According to DFT-HSE06, Sn₂Pb₄SeSTe₄ (Cm, #8) (remark: doubtful: it includes the strain energy of another functional's geometry) has a Pb₂SnSeTe₂–Pb₂SnSTe₂ mixing energy (P3m1 endmembers as reference) of 0.455 meV/atom. According to DFT-r2SCAN, GaInAsBi (P3m1) has a ρ of 6.437 g/cm^3, an average nearest-neighbour interatomic distance of 2.637 Å, a unit-cell edge length a of 4.396 Å, a lattice parameter c of 21.67 Å and an average distance from the Bi site to its 4 nearest neighbors of 2.776 Å. According to DFT-PBEsol, TiAg₃NaS₄ (P4̄3m, #215) has a directionally averaged hole effective mass (harmonic mean) of 0.660 m_0, a Voigt–Reuss–Hill shear modulus of 13.25 GPa, an E_VRH of 35.86 GPa, a second-order elastic constant C11 of 69.83 GPa and a second-order elastic constant C12 of 26.09 GPa. At the DFT-r2SCAN level, SnCaSeO₆ (P312, #149) (remark: without LO-TO splitting) shows a highest optical phonon frequency at Γ of 681 cm^-1. According to DFT-HSE06, Pd₃Ca₂Si (R3̄m, #166) has a density of states within about 0.2 eV of the Fermi energy of 0.187 states/eV per atom, a Voigt–Reuss–Hill shear modulus of 38.05 GPa, an E_VRH of 101.0 GPa, a second-order elastic constant C11 of 162.4 GPa, a second-order elastic constant C12 of 61.33 GPa and a second-order elastic constant C13 of 60.42 GPa. According to DFT-r2SCAN, SnPd₈Ge (C2/m, #12) has a cell volume per atom of 16.6 Å³/atom. At the DFT-PBEsol level, SrCaBeP2 (Cmc21) shows a directionally averaged hole effective mass (harmonic mean) of 0.395 m_0, a Voigt–Reuss–Hill shear modulus of 36.72 GPa, an E_VRH of 91.21 GPa, a ν_H of 0.242 and a v_L (polycrystal) of 5.881 km s⁻¹. At the DFT (LDA) level, MgAs₂O₆ (P3̄1m, #162) (-2.4% [112̄0] uniaxial strain, lateral dimensions fixed) shows an elastic strain energy of 6.470 meV/atom and a uniaxial stress (tension positive) of -8.777 GPa. At the rVV10 level, MnCd₂I₅Cl (Cm, #8) (+3% [100] uniaxial strain, lateral dimensions fixed) shows a highest spin magnetic moment among all atomic sites of 4.397 μ_B, an elastic strain energy of 3.918 meV/atom and a uniaxial stress (tension positive) of 1.168 GPa. According to DFT-r2SCAN, Cd2Hg2SeS2Te (Pm) (+2% uniaxial strain along [010], other dimensions held) has an average nearest-neighbour interatomic distance of 2.627 Å, a minimum first-shell coordination distance d_min of Te of 2.803 Å and a longest Te–neighbour distance in the first coordination sphere of 2.856 Å. According to DFT (LDA), Al₃GaSbAs₃ (Pmm2, #25) (remark: doubtful) has a directionally averaged hole effective mass (harmonic mean) of 0.324 m_0. At the PBEsol+SOC level, ZnCo₄Sc (F4̄3m, #216) (+3% [111] uniaxial strain) shows a theoretical band gap of 0.00 eV. At the DFT-PBEsol level, GaBAsSb (Pmm2, #25) (remark: without LO-TO splitting) shows a highest optical phonon frequency at Γ of 561 cm^-1. According to MACE-MPA-0 (machine-learned potential), CuCrTe₄ (P2/m, #10) has a cell volume per atom of 26.7 Å³/atom. At the DD-r2SCANH level, Sn₂TlKBr₆ (R3, #146) shows a theoretical band gap of 4.07 eV. According to vdW-DF3-opt2, AgRbS (P6₃/mmc, #194) (remark: without LO-TO splitting) has a highest optical phonon frequency at Γ of 199 cm^-1. At the r2SCAN+rVV10 level, AuCaB (P6̄m2, #187) shows a density of states within about 0.2 eV of the Fermi energy of 0.591 states/eV per atom. According to DFT-HSE06, Zn₄Ca₃BaGe₄ (C2/m, #12) has a cell volume per atom of 23.6 Å³/atom. According to optB88-vdW, Y2ZrN2 (R-3m) has a formation energy from the elements of -1.60 eV per atom. At the TM level, PbAg₂SiTe₄ (I4̄2m, #121) (remark: doubtful) shows an electron effective mass of 0.79 m_0. According to rev-vdW-DF2, RhRbTe₂ (R3m, #160) has a cell volume per atom of 29.3 Å³/atom. At the DFT-PBEsol level, Cd₄La₃CaSi₄ (C2/m, #12) shows a transverse elastic wave velocity in the polycrystal of 2.480 km s⁻¹ and a Θ_D (elastic) of 285.5 K. At the PET-MAD-S 1.6 (machine-learned potential) level, CdAsP (I212121) shows a CdAs₂–CdP₂ mixing energy (I4122 endmembers as reference) of 19.98 meV/atom. At the CHGNet 0.3.0 (machine-learned potential) level, FeGaO3 (P63/mmc) (remark: not the ground state) shows a cell volume per atom of 10.8 Å³/atom.